Computed values

compound  space group  system  functional  remark  result
aqueous Si-Si bond cleavage of SiF₂-Si by F⁻ plus NH₄⁺, ten-atom silicon cage capped with H, edge site, as on the (100) face (cluster model)  -  1 M pre-complexed etchant, +3 explicit H2O, associative route  B3LYP-D4/C-PCM  this method missed its lab check  free energy rise between the two structures that determine the ωB97M-V barrier (25 °C) 60.2 kJ mol⁻¹
an O vacancy with 2 N in place of 2 O beside it near the interface of Al2O3 on Al0.25Ga0.75N(0001)  -  0.8 Å into the amorphous Al2O3 from interface 1, the Ga face, (0001), of Al0.25Ga0.75N against Al2O3  HSE  one site in one model; a metastable level; the glass itself may hold the carrier; this method missed its lab check  Et − Ev (+3/+2), Al₀.₂₅Ga₀.₇₅N 0.84 eV; Et − Ev (+2/+1), Al₀.₂₅Ga₀.₇₅N 0.22 eV
stibnite Sb2S3  Pnma  interstitial Cu  r2SCAN+rVV10 with HSE06 band edges  a lower state may be missing  lowest charge state that is stable -3 e
wurtzite GaN  -  Mg-F pair (Mg_Ga–Fᵢ), charge -1, spin 1/2, about Cs symmetry, nucleus: Ga with 4 N at 1.89 to 1.96 Å, 1.89 Å from the atom with the most spin  HSE  the isotropic part lacks core polarization  smallest-magnitude principal value of the ⁶⁹Ga hyperfine tensor -94.8 MHz; middle principal value of A(⁶⁹Ga) by magnitude -104 MHz; ⁶⁹Ga principal hyperfine coupling constant (largest in magnitude) -105 MHz
amorphous In-Ga-Zn oxide (In:Ga:Zn = 1:3:2)  -  Zn atom (bonded to 4 O; 3.36 Å from the defect) at interstitial H (charge -1; as H on metal; nearest metals Zn at 1.8 Å, In at 2.0 Å, Zn at 2.6 Å, Ga at 2.8 Å and Ga at 2.9 Å)  HSE06 on r2SCAN geometries  such values missed their lab check; a learned potential made the glass; usually not the lowest form at this charge  zinc-67 quadrupolar coupling C_Q 51.0 MHz
iridium (111) surface, bare before adsorption, with 15.7 × 10¹⁴ H atoms/cm² adsorbed  -  reaction H(g) → H(surface), cell area 0.76 nm²  RPBE//r2SCAN+rVV10  r2SCAN+rVV10 missed its lab check  coverage-averaged reaction energy, 0 → this coverage -2.59 eV
amorphous indium gallium zinc oxide with an atomic ratio of In:Ga:Zn = 1:2:1  -  Ga atom (bonded to 5 O; 3.74 Å from the defect) at an O vacancy with one H 2.3 Å away (charge -1; as H on metal; the missing O was bonded to 1 In, 2 Ga and 1 Zn; the metals nearest to the vacant site are Ga at 1.6 Å, In at 1.7 Å, Ga at 2.5 Å, Zn at 2.6 Å and In at 3.7 Å)  r²SCAN  such values missed their lab check; a learned potential made the glass; metals trap two of the electrons, and in HSE06 such forms are almost never as stable as charge +1  C_Q(⁷¹Ga) 22.9 MHz; electric field gradient asymmetry parameter 0.40
reaction Ru(PhEt)(chd)* → Ru(cyclo[CH2CHCHCHCHCH])(PhEt)* + H* on Ru(10-15) precovered with 1.2 PhEt per nm²  -  1.69 nm² cell, PhEt: ethylbenzene, chd: 1,3-cyclohexadiene  optB88-vdW//rev-vdW-DF2  the same calculation in rev-vdW-DF2 missed its lab check on clean surfaces' barriers; an adsorbate's ring lies on the surface, and has nearly left its metal  Ea from the adsorbed reactant 0.49 eV
fourth intermediate in the aqueous cleavage of the Ge-O bond of Ge(OH)F2-OSiH3 (a cluster model of SiGe's oxide) by water  -  3 further explicit waters, in pure water, associative path; at this point: adduct  B3LYP-D4/C-PCM  -  Ge(central)–O(leaving) bond length 2.079 angstrom
wurtzite OZn  #186  As-on-Zn substitution, charge state +1  PBEsol (partly with r2SCAN force constants) + T-matrix  not checked against measurements; the defect's scattering is probably a little low; a charged defect's resonance can depend on the cell's size; rough, as an atom is too loosely held to be harmonic; rough, as it relaxed to another structure than r2SCAN's; that move may be an artifact of one k-point  f_res,min from the phonon scattering phase shifts, sharp or broad resonance 0.82 THz
thermal ALD of Ni₂Al₃ on Al-terminated Ni₂Al₃(101̄1) using Ni(iPr-dad)2 followed by Al(C₂H₅)₃  -  doses: 10 Pa for 2 s then 100 Pa for 10 s, with 5 s purges, iPr-dad: 1,4-diisopropyl-1,4-diazabutadiene  a mean-field microkinetic model on r2SCAN+rVV10//rev-vdW-DF2 (worse than guessing on published processes)  this model missed its lab check; the precursor already loosens a ligand as it lands; the model has no sink for the precursor's carbon, so any that stays limits growth; the cycles deposit an excess of the co-reactant's metal, with solid AlN favoured; the co-reactant alone keeps depositing its own metal  net Al GPC at 400 °C 82 atoms/nm²; net Ni GPC at 400 °C 0.00 atoms/nm²
ordered In₀.₂₅Al₀.₇₅P  #215  Ag-on-In substitution, alloy with an ordered atomic arrangement  r²SCAN  this charge state isn't settled  Bader charge of the Ag atom in charge state +1 0.21 e; Bader charge of the Ag atom in charge state 0 0.19 e
3C-SiC  F-43m  Cu on C's site, charge +2, 1 unpaired electron, no free-carrier scattering  PBEsol (partly with r2SCAN force constants) + T-matrix and Boltzmann transport  the same calculation in r2SCAN missed its lab check on dopants that give free carriers; the defect's scattering is probably a little low; leaves out scattering by the defect's spin or reorientation; may not be converged in the phonon mesh; rough, as it's largely extrapolated to long waves; rough, as its electronic state depends on the k-points; sensitive to a small gap between the defect's levels  κph (T = 300 K, n_def = 1 × 10²¹ cm⁻³) 39.0 W/(m K)
B-Nb2O5  C2/c  B on O's site, on the 8f site with 2 Nb neighbours at a mean 1.94 Å  r²SCAN  -  Bader charge of the B atom in charge state +5 2.44 e; Bader charge of the B atom in charge state +4 2.43 e
interstitial H in amorphous In-Ga-Zn-O with an In:Ga:Zn atomic ratio of 2:1:2  -  161-atom supercell, sample 7  HISS + transition-state theory with r2SCAN prefactors  a learned potential made the glass; the activation energy is too high, to judge by measurements  base-10 logarithm of the defect diffusivity in cm²/s at 100 °C in the +1 charge state -20.3; base-10 logarithm of the defect diffusivity in cm²/s at 200 °C in the +1 charge state -16.1; base-10 logarithm of the defect diffusivity in cm²/s at 300 °C in the +1 charge state -13.4; base-10 logarithm of the defect diffusivity in cm²/s at 400 °C in the +1 charge state -11.6
bare, unpassivated amorphous HfO₂  -  surface Hf atom (bonded to 5 O, and to Cl of the adsorbate; 1.7 Å below the adsorbate-free surface's top heavy atom) beside reacted HCl (split into Cl (on Hf) and H (on O)), adsorbate coverage of 0.84 per nm²  PBEsol ΔSCF on r2SCAN+rVV10 geometries  its lab check passed, but had no case like this; one small patch, and a learned potential made the glass; its calibration, in a metal, may not carry over; other products may be lower; less sure for a transition metal in a compound  binding energy Eb of the hafnium 4f7/2 level with respect to the vacuum level of the surface without adsorbates (calibrated to one measured line) 21.72 eV
substitutional F on the N site near the interface of Si₃N₄ on the polar faces of GaN  -  in the GaN, 3.2 Å away from interface 1 with Si₃N₄, gallium face (0001)  HSE  one site in one model; shallow levels aren't counted  energetically favoured charge state with EF at the top of the GaN valence band 2 e; most stable defect charge when the Fermi energy is at the bottom of the GaN conduction band 0.00 e
AlN  #186  substitutional P on the N site at a pure-edge threading dislocation (b = a), Burgers vector 1/3⟨11-20⟩, line along [0001], glide plane (1-100), core structure: 4 ring, one defect per 10.0 Å of line  dielectric-dependent r2SCAN hybrid on r2SCAN geometries  the same calculation in r2SCAN missed its lab check in Si; the clean core has a lower form, which was corrected for; the core shifts or is rebuilt, so it depends on the defects' spacing  binding energy to the dislocation in charge state 0 (positive = attractive) 3.89 eV
pristine (010) facet of β-phase Ga₂O₃  -  surface Ga atom (bonded to 3 O, and to F of the adsorbate; 0.1 Å below the adsorbate-free surface's top heavy atom; one of 2 alike) beside reacted WF6 (split into F5W (on Ga and O) and F (on Ga)), adsorbate coverage of 0.73 per nm²  r2SCAN ΔSCF on r2SCAN+rVV10 geometries  its lab check passed, but had no case like this; the surface is metastable, as it has a lower form; its calibration, in a metal, may not carry over; other products may be lower  binding energy Eb of the gallium 2p3/2 level with respect to the vacuum level of the surface without adsorbates (calibrated to one measured line) 1123.20 eV
amorphous indium-gallium oxide (2:1 In:Ga)  -  O atom (bonded to 4 In; 3.40 Å from the defect) at interstitial H (charge +1; as a hydroxyl; nearest metals In at 2.3 Å, In at 2.5 Å, In at 2.8 Å, In at 2.8 Å and In at 2.8 Å)  r²SCAN  not checked against measurements; a learned potential made the glass; without the cell's charged background, about 0.2 eV higher per unit of positive charge; with the core hole its sign may differ  initial-state chemical shift of the O 1s binding energy from its mean in the defect-free film 0.13 eV; initial-state oxygen 1s core-electron binding energy minus that of the same atom without the defect 0.00 eV
Mn on 1L 1T-SnS₂ (one adsorbed atom)  -  -  r2SCAN+rVV10  this method missed its lab check on barriers; may depend on the cell and k-mesh  activation energy for adatom hopping along the easiest direction 1.114 eV
amorphous indium-zinc oxide (1:3 In:Zn)  -  Zn atom (bonded to 4 O; 3.75 Å from the defect) at an O vacancy (charge +2; the missing O was bonded to 4 Zn; nearest metals Zn at 1.5 Å, Zn at 1.9 Å, Zn at 2.8 Å, Zn at 2.9 Å and Zn at 3.0 Å)  LAK on r2SCAN geometries  such values missed their lab check; a learned potential made the glass; includes a lasting rearrangement of the glass  zinc-67 quadrupolar coupling C_Q -14.1 MHz
reaction Cu(Me-amd)* → Cu(CH3NC(CH3)NCH2)* + H* on Al/Cu-terminated η2-CuAl(001) (axes b < c < a)  -  Me-amd: N,N'-dimethylacetamidinate  rev-vdW-DF2  the barrier may be too low, as DFT didn't follow the whole path  r(C···H) of the scissile bond in the transition structure 2.39 angstrom; absolute value of the transition-state imaginary frequency, frozen slab 72 cm-1; net charge on the adsorbate at the saddle point (Bader partitioning) -1.55 e; ZPE correction to Ea,fwd -0.18 eV
amorphous indium-zinc oxide (2:1 In:Zn)  -  O atom (bonded to 3 In and 1 Zn at 2.10 to 2.20 Å), defect-free, melt-quenched sample 6  LAK on r2SCAN geometries  such values missed their lab check; a learned potential made the glass  ¹⁷O quadrupolar coupling constant C_Q -2.00 MHz